DFT results

HSEsol predicts that VRu2Zn (space group Fm-3m) has a DOS near EF (about ±0.2 eV) of 0.620 states/eV per atom, an avg. Fermi velocity vF of 4.422 10⁵ m/s, a shear modulus (VRH average) of 108.5 GPa, an isotropic Young's modulus in the Voigt–Reuss–Hill (VRH) scheme of 287.9 GPa, a single-crystal elastic constant C11 of 376.0 GPa and a single-crystal elastic constant C12 of 226.1 GPa. LDA predicts that NbPt2Ni (space group I4/mmm) (on the lattice of HfPt2Ni) has a DOS near EF (about ±0.2 eV) of 0.506 states/eV per atom, an avg. Fermi velocity vF of 4.231 10⁵ m/s and a maximum local spin moment of 0.000 Bohr magnetons. PBEsol gives PdGeSi (space group P4/nmm) a DOS near EF (about ±0.2 eV) of 0.324 states/eV per atom. HSE06 gives LiCo2Si (space group Fm-3m) a DOS near EF (about ±0.2 eV) of 0.246 states/eV per atom and an avg. Fermi velocity vF of 8.291 10⁵ m/s. r2SCAN gives Sr2AuZn (space group P2_1/m) (lattice fixed to that of Sr2RhZn) a DOS near EF (about ±0.2 eV) of 0.628 states/eV per atom. LDA gives CsMg2Pb2As3 (space group Pmmm) (lattice fixed to that of CsMg2Cd2As3) a DOS near EF (about ±0.2 eV) of 0.156 states/eV per atom. r2SCAN gives TiNbMo3Al3 (space group Pmm2) (+3% shear strain between [100] and [001]) a DOS near EF (about ±0.2 eV) of 0.621 states/eV per atom, a strain-induced change in total energy of 5.802 meV atom⁻¹ and a shear component of the stress tensor of 3.922 GPa. LDA predicts that Al2Co5Ni (space group I4/mmm) has a DOS near EF (about ±0.2 eV) of 1.534 states/eV per atom, a spin polarisation in the vicinity of the Fermi level of -50.99 %, a maximum local spin moment of 1.155 Bohr magnetons, a MCA energy (positive for easy-axis anisotropy) of -0.049 meV atom⁻¹, a MAE per unit volume (positive for easy-axis anisotropy) of -0.749 MJ/m³ and an orbital magnetic moment μL of the most magnetic species of 0.070 Bohr magnetons. rev-vdW-DF2 predicts that NbSnS2Se2 (space group P-3m1) (+1% biaxial strain in the (0001) plane) has a DOS near EF (about ±0.2 eV) of 0.390 states/eV per atom, a strain-induced change in total energy of 1.959 meV atom⁻¹ and a mean in-plane stress (negative in compression) of 1.474 GPa. PBEsol gives Ag5Pt2 (space group I4/mmm) a DOS near EF (about ±0.2 eV) of 0.618 states/eV per atom, a shear modulus (VRH average) of 47.25 GPa, an isotropic Young's modulus in the Voigt–Reuss–Hill (VRH) scheme of 128.6 GPa, a single-crystal elastic constant C11 of 248.6 GPa, a single-crystal elastic constant C12 of 90.37 GPa and a single-crystal elastic constant C13 of 131.2 GPa. PBEsol+SOC predicts that ScRuZn5 (space group P4/mmm) has a DOS near EF (about ±0.2 eV) of 0.603 states/eV per atom. PBEsol predicts that TaMoN (space group P4/nmm) (under uniaxial strain of -1% in the [001] direction) has a DOS near EF (about ±0.2 eV) of 0.269 states/eV per atom, a strain-induced change in total energy of 1.911 meV atom⁻¹ and a tension-positive uniaxial stress of -4.959 GPa.